monoclinic Ca1 F10 Fe2 (Pc, #7)
functional: r²SCAN+U and HSE06
remark: signs depend on the cell's orientation
piezoelectric stress coefficient (e31): -0.14 C/m²
piezoelectric stress coefficient (e32): -0.13 C/m²
piezoelectric stress coefficient (e33): -0.13 C/m²
piezoelectric stress coefficient (e35): -0.05 C/m²

Zr2Ni2InSb (I-42d)
functional: r2SCAN meta-GGA
remark: signs depend on the cell's orientation
piezoelectric stress coefficient (e14): 0.09 C/m²
piezoelectric stress coefficient (e36): 0.08 C/m²

orthorhombic La1 Mg1 N1 O1 (Pca2$_{1}$, #29)
functional: r2SCAN meta-GGA
remark: signs depend on the cell's orientation
piezoelectric stress coefficient (e15): -0.33 C/m²
piezoelectric stress coefficient (e24): -0.43 C/m²
piezoelectric stress coefficient (e31): -0.82 C/m²
piezoelectric stress coefficient (e32): -0.85 C/m²
piezoelectric stress coefficient (e33): 2.18 C/m²

tetragonal Ag1 Ge1 In1 Se4 (I-4, #82)
functional: r²SCAN+rVV10 and r²SCAN
remark: signs depend on the cell's orientation
piezoelectric stress coefficient (e14): -0.17 C/m²
piezoelectric stress coefficient (e15): -0.03 C/m²
piezoelectric stress coefficient (e31): 0.11 C/m²
piezoelectric stress coefficient (e36): -0.24 C/m²

monoclinic Al4 O11 Y4 (Pm, #6)
functional: r2SCAN meta-GGA
remark: signs depend on the cell's orientation
piezoelectric stress coefficient (e11): 0.24 C/m²
piezoelectric stress coefficient (e12): 0.17 C/m²
piezoelectric stress coefficient (e13): 0.36 C/m²
piezoelectric stress coefficient (e15): 0.35 C/m²
piezoelectric stress coefficient (e24): 0.26 C/m²
piezoelectric stress coefficient (e26): -0.32 C/m²

monoclinic Mn1 P2 S6 (C2, #5)
functional: r²SCAN+rVV10 and HSE06
remark: signs depend on the cell's orientation
piezoelectric stress coefficient (e14): -0.01 C/m²
piezoelectric stress coefficient (e16): -0.13 C/m²
piezoelectric stress coefficient (e21): -0.13 C/m²
piezoelectric stress coefficient (e22): 0.14 C/m²
piezoelectric stress coefficient (e23): -0.02 C/m²
piezoelectric stress coefficient (e25): -0.02 C/m²

orthorhombic Al1 Ba2 Sc1 Te5 (Cmc2$_{1}$, #36)
functional: r²SCAN+rVV10 and r²SCAN
remark: signs depend on the cell's orientation
piezoelectric stress coefficient (e15): 0.06 C/m²
piezoelectric stress coefficient (e24): -0.02 C/m²
piezoelectric stress coefficient (e31): 0.03 C/m²
piezoelectric stress coefficient (e32): 0.36 C/m²
piezoelectric stress coefficient (e33): -0.14 C/m²

Al3CrS6 (R3)
functional: r²SCAN and HSE06
remark: signs depend on the cell's orientation
piezoelectric stress coefficient (e11): -0.05 C/m²
piezoelectric stress coefficient (e14): -0.04 C/m²
piezoelectric stress coefficient (e15): 0.11 C/m²
piezoelectric stress coefficient (e22): -0.01 C/m²
piezoelectric stress coefficient (e31): 0.04 C/m²
piezoelectric stress coefficient (e33): -0.10 C/m²

3R-ZrCl2 (R3m)
functional: r²SCAN+rVV10 and r²SCAN
remark: signs depend on the cell's orientation
piezoelectric stress coefficient (e15): 0.00 C/m²
piezoelectric stress coefficient (e22): 0.04 C/m²
piezoelectric stress coefficient (e31): 0.01 C/m²
piezoelectric stress coefficient (e33): 0.02 C/m²

monoclinic As2 K3 La1 O8 (P2$_{1}$, #4)
functional: r2SCAN meta-GGA
remark: signs depend on the cell's orientation
piezoelectric stress coefficient (e34): 0.06 C/m²
piezoelectric stress coefficient (e36): 0.00 C/m²

AgCuF6 (P312)
functional: r²SCAN and HSE06
remark: signs depend on the cell's orientation
piezoelectric stress coefficient (e14): -0.01 C/m²
piezoelectric stress coefficient (e22): -0.05 C/m²

monoclinic Al6 Mg1 O10 (Cm, #8)
functional: r2SCAN meta-GGA
remark: signs depend on the cell's orientation
piezoelectric stress coefficient (e11): -0.06 C/m²
piezoelectric stress coefficient (e12): 0.05 C/m²
piezoelectric stress coefficient (e13): -0.04 C/m²
piezoelectric stress coefficient (e15): -0.01 C/m²
piezoelectric stress coefficient (e24): 0.01 C/m²
piezoelectric stress coefficient (e26): 0.04 C/m²